Computed values

AgAl2Te4 (silver aluminum telluride) (space group P-42m), neutral point defect N_i, 28-atom supercell, elemental reference states
functional: mBEEF
remark: doubtful: it includes the strain energy of another functional's geometry
defect formation energy: 0.61 eV

Hf4O (hafnium oxide) (space group R-3), neutral point defect Vac_Hf (14-fold site), oxygen-rich, 30 atoms/cell
functional: r2SCAN+D3(BJ)-ATM
remark: doubtful: it includes the strain energy of another functional's geometry
defect formation energy: 1.51 eV

Si6GeSn5 (space group Cm), neutral point defect Vac_Si (site 4 of 6), 36-atom supercell, elemental reference states
functional: HSE06
remark: doubtful: it includes the strain energy of another functional's geometry
defect formation energy: 1.10 eV

Ti-Nb-Mo compound Ti2NbMo5 (space group I4/mmm), neutral point defect Nb_Mo (next to 8 Mo), 32-atom supercell, elemental reference states
functional: r2SCAN+D3(BJ)-ATM
defect formation energy: 0.06 eV

La2NiZnO6 (lanthanum nickel zinc oxide) (space group C2/m), neutral point defect Vac_La, 40-atom supercell, elemental reference states
functional: MS-PBEl
remark: doubtful: it includes the strain energy of another functional's geometry
defect formation energy: 12.39 eV

LaZnSi (space group I41md), neutral Si vacancy, 30-atom cell, from the pure elements
functional: WC
remark: doubtful: it includes the strain energy of another functional's geometry
defect formation energy: 2.55 eV

In6P2As3Sb (space group P1), neutral P vacancy (site 2 of 2), 24-atom cell, from the pure elements
functional: PET-OMat-S (machine-learned potential)
defect formation energy: 1.96 eV

MgZnS2 (magnesium zinc sulfide) (space group P-4m2), neutral point defect Vac_S, in-plane strain: +1.5% biaxial, plane: (001), cell size: 32 atoms, μi = μi(pure element)
functional: MACE-MPA-0 (machine-learned potential)
defect formation energy: 4.06 eV

InGaB2As4 (space group P1), neutral Ga-on-In antisite, 32-atom cell, from the pure elements
functional: r2SCAN+D3(BJ)-ATM
defect formation energy: -0.59 eV

UNi2P2 (uranium nickel phosphide) (space group I4/mmm), neutral point defect Vac_P, 25-atom supercell, elemental reference states
functional: PBEsol
defect formation energy: 2.58 eV

Ta-Nb-Mo compound TaNbMo6 (space group P4/mmm), neutral point defect Nb_Mo (site 3 of 3), 32-atom supercell, elemental reference states
functional: r2SCAN+SOC
defect formation energy: 0.07 eV

Ta2W3MoN6 (tantalum tungsten molybdenum nitride) (space group P3m1), neutral point defect Ta_Mo, 48-atom supercell, elemental reference states
functional: rMS-RPBEl
remark: doubtful: it includes the strain energy of another functional's geometry
defect formation energy: -1.29 eV

Pd-Au-In compound Pd5AuIn6 (space group P2/m), neutral point defect C_i, 24-atom supercell, elemental reference states
functional: r²SCAN
defect formation energy: 3.98 eV

Ba-Sr-Pd compound Ba2SrPd9 (space group C2/m), neutral point defect Pd_i, 36-atom supercell, elemental reference states
functional: HSE06
remark: doubtful: it includes the strain energy of another functional's geometry
defect formation energy: 1.50 eV

tetragonal Na3SbS4 (space group P-421c), neutral point defect H_i, 32-atom supercell, elemental reference states
functional: HSE06
defect formation energy: 0.95 eV

cubic ZrN, neutral point defect Vac_N, nitrogen-rich, 32 atoms/cell
functional: r²SCAN
defect formation energy: 3.55 eV

Sc-Ta-Fe compound ScTaFe4 (space group F-43m), neutral point defect Vac_Sc, 24-atom supercell, elemental reference states
functional: r²SCAN
defect formation energy: 3.76 eV

Ca-Ir-Zn-Ga compound Ca2Ir4ZnGa3 (space group P-4m2), neutral point defect Vac_Ir (site 2 of 3), 40-atom supercell, elemental reference states
functional: HSE06
remark: doubtful: it includes the strain energy of another functional's geometry
defect formation energy: 1.43 eV

Sr4Au5Ge3 (space group Cm), neutral He interstitial, 36-atom cell, from the pure elements
functional: BEEF-vdW
remark: doubtful: it includes the strain energy of another functional's geometry
defect formation energy: 1.10 eV

TaTi4C5 (tantalum titanium carbide) (space group I4/m), neutral point defect Vac_Ti, 30-atom supercell, elemental reference states
functional: r²SCAN
defect formation energy: 8.26 eV

Hg7Se2Te5 (space group Cm), neutral point defect Hg_Te (site 4 of 5), 42-atom supercell, elemental reference states
functional: HSE06
remark: doubtful: it includes the strain energy of another functional's geometry
defect formation energy: 2.06 eV

Hf4TaSSe9 (space group P1), neutral point defect Vac_Se (site 5 of 9), 30-atom supercell, elemental reference states
functional: r2SCAN+D3(BJ)
defect formation energy: 3.44 eV

Ta-W-Mo compound Ta14WMo (space group P4/mmm), neutral point defect O_i, 32-atom supercell, elemental reference states
functional: r2SCAN+D3(BJ)-ATM
remark: doubtful: it includes the strain energy of another functional's geometry
defect formation energy: -3.69 eV

Mg2HgZnTe4 (magnesium mercury zinc telluride) (space group P3m1), neutral point defect Vac_Zn, 32-atom supercell, elemental reference states
functional: PBEsol
remark: doubtful
defect formation energy: 2.49 eV

In8P6AsSb (space group Pm), neutral point defect Vac_P (site 4 of 6), 32-atom supercell, elemental reference states
functional: MACE-MPA-0+D3(BJ) (machine-learned potential)
defect formation energy: 1.86 eV

Ba-Ga compound Ba3Ga2 (space group P4/mbm), neutral point defect Vac_Ga, barium-rich, 40 atoms/cell
functional: r2SCAN+SOC
remark: doubtful: it includes the strain energy of another functional's geometry
defect formation energy: 0.10 eV

CaYIr2Ga (space group C2), neutral Ca-on-Y antisite, 35-atom cell, from the pure elements
functional: PBEsol
defect formation energy: 0.78 eV

Mg3Ga2SnO8 (magnesium gallium tin oxide) (space group Cm), neutral point defect Vac_Ga (site 2 of 2), 28-atom supercell, elemental reference states
functional: optB88-vdW
remark: doubtful: it includes the strain energy of another functional's geometry
defect formation energy: 9.05 eV

Mg3Cd2ZnTe6 (magnesium cadmium zinc telluride) (space group P-4m2), neutral point defect Vac_Cd, 48-atom supercell, elemental reference states
functional: SCAN+rVV10
remark: doubtful: it includes the strain energy of another functional's geometry
defect formation energy: 3.00 eV

TaNb2WP4 (tantalum niobium tungsten phosphide) (space group Pmm2), neutral point defect Ta_Nb (site 1 of 2), 32-atom supercell, elemental reference states
functional: PET-MAD-S 1.6 (machine-learned potential)
defect formation energy: 0.20 eV

Co-Al compound CoAl5 (space group P3m1), neutral point defect N_i, cobalt-rich, 48 atoms/cell
functional: GAM
remark: doubtful: it includes the strain energy of another functional's geometry
defect formation energy: 1.24 eV

Ti2SnPtS8 (titanium tin platinum sulfide) (space group P3m1), neutral point defect Sn_S (site 5 of 8), 36-atom supercell, elemental reference states
functional: rev-vdW-DF2
defect formation energy: 1.16 eV